Calculated properties

Crystal, System, Theory, Remark, Work function Φ of the uncoated substrate [eV]
bare Cu(111), "ordered monolayer of the phosphonic acid C4H11O3P (R-PO(OH)2 → RPO3* + H2, R = butyl), 4.55 molecules per nm², 1 per cell", optB88-vdW on rev-vdW-DF2 geometries, not checked against measurements; noisy by about 0.05 eV, 5.08
clean Mo(110) single-crystal surface, "ordered monolayer of the phosphonic acid C18H39O3P (R-PO(OH)2 → RPO3H* + ½ H2, R = octadecyl), 2-molecule cell, 4.09 molecules/nm²", optB88-vdW on rev-vdW-DF2 geometries, not checked against measurements; noisy by about 0.05 eV, 4.85